DFT results

orthorhombic chromium vanadate was studied in HSE06 hybrid DFT, where its phonon MFP at 50% of cumulative κL at 300 K from the HSE06 Boltzmann transport equation equals 74.7 nm, its Γ_4ph/Γ_total of heat-carrying modes (300 K, BTE, HSE06) equals 3.2 % and its proportion of κ_lat remaining with grain-boundary scattering in 50 nm grains at 300 K (HSE06 hybrid functional) equals 42.2 %.

Mo8O10Zn (space group #109) was studied in HSE06 hybrid DFT, where its phonon MFP at 50% of cumulative κL at 300 K from the HSE06 Boltzmann transport equation equals 107.2 nm and its Γ_4ph/Γ_total of heat-carrying modes (300 K, BTE, HSE06) equals 1.9 %.

Co2CuO8P2 (space group #2) was studied in HSE06 hybrid DFT, where its phonon MFP at 50% of cumulative κL at 300 K from the HSE06 Boltzmann transport equation equals 52.4 nm and its Γ_4ph/Γ_total of heat-carrying modes (300 K, BTE, HSE06) equals 6.4 %.

zircon-type gadolinium vanadate was studied in HSE06 hybrid DFT, where its phonon MFP at 50% of cumulative κL at 300 K from the HSE06 Boltzmann transport equation equals 35.7 nm and its Γ_4ph/Γ_total of heat-carrying modes (300 K, BTE, HSE06) equals 6.5 %.

In2SnSe (space group I-42d) was studied in HSE06 hybrid DFT, where its phonon MFP at 50% of cumulative κL at 300 K from the HSE06 Boltzmann transport equation equals 86.9 nm and its Γ_4ph/Γ_total of heat-carrying modes (300 K, BTE, HSE06) equals 14.7 %.

Zr2TlN (space group P63/mmc) was studied in HSE06 hybrid DFT, where its phonon MFP at 50% of cumulative κL at 300 K from the HSE06 Boltzmann transport equation equals 26.1 nm and its Γ_4ph/Γ_total of heat-carrying modes (300 K, BTE, HSE06) equals 6.7 %.

Y2Sc2Tl2O (space group I4/mmm) was studied in HSE06 hybrid DFT, where its phonon MFP at 50% of cumulative κL at 300 K from the HSE06 Boltzmann transport equation equals 62.0 nm and its Γ_4ph/Γ_total of heat-carrying modes (300 K, BTE, HSE06) equals 9.7 %.

Within HSE06 hybrid DFT, LaMgB5O10 (lanthanum magnesium pentaborate) (space group #14) is found to have a phonon MFP at 50% of cumulative κL at 300 K from the HSE06 Boltzmann transport equation of 34.7 nm and a Γ_4ph/Γ_total of heat-carrying modes (300 K, BTE, HSE06) of 5.1 %.

Y2GaTe (space group Cmcm) was studied in HSE06 hybrid DFT, where its phonon MFP at 50% of cumulative κL at 300 K from the HSE06 Boltzmann transport equation equals 22.7 nm and its Γ_4ph/Γ_total of heat-carrying modes (300 K, BTE, HSE06) equals 12.7 %.

Within HSE06 hybrid DFT, Bi3Fe3O12SrTi (space group #146) is found to have a phonon MFP at 50% of cumulative κL at 300 K from the HSE06 Boltzmann transport equation of 31.9 nm and a Γ_4ph/Γ_total of heat-carrying modes (300 K, BTE, HSE06) of 22.6 %.

Within HSE06 hybrid DFT, BCr3O6 (space group #62) is found to have a phonon MFP at 50% of cumulative κL at 300 K from the HSE06 Boltzmann transport equation of 122.9 nm and a Γ_4ph/Γ_total of heat-carrying modes (300 K, BTE, HSE06) of 1.8 %.

NiV2O6 (nickel metavanadate) (space group #2) was studied in HSE06 hybrid DFT, where its phonon MFP at 50% of cumulative κL at 300 K from the HSE06 Boltzmann transport equation equals 24.4 nm, its Γ_4ph/Γ_total of heat-carrying modes (300 K, BTE, HSE06) equals 7.9 % and its HSE06 gain in phonon thermal conductivity at 300 K on removing isotope scattering equals 0.3 %.

SrV4O10 (space group P-1) was studied in HSE06 hybrid DFT, where its phonon MFP at 50% of cumulative κL at 300 K from the HSE06 Boltzmann transport equation equals 16.7 nm and its Γ_4ph/Γ_total of heat-carrying modes (300 K, BTE, HSE06) equals 7.4 %.

monoclinic vanadium sesquioxide was studied in HSE06 hybrid DFT, where its phonon MFP at 50% of cumulative κL at 300 K from the HSE06 Boltzmann transport equation equals 47.4 nm and its Γ_4ph/Γ_total of heat-carrying modes (300 K, BTE, HSE06) equals 2.4 %.

O6TiV2 (space group #8) was studied in HSE06 hybrid DFT, where its phonon MFP at 50% of cumulative κL at 300 K from the HSE06 Boltzmann transport equation equals 60.6 nm and its Γ_4ph/Γ_total of heat-carrying modes (300 K, BTE, HSE06) equals 6.7 %.

Within HSE06 hybrid DFT, O10P3V2 (space group #11) is found to have a phonon MFP at 50% of cumulative κL at 300 K from the HSE06 Boltzmann transport equation of 81.5 nm and a Γ_4ph/Γ_total of heat-carrying modes (300 K, BTE, HSE06) of 13.8 %.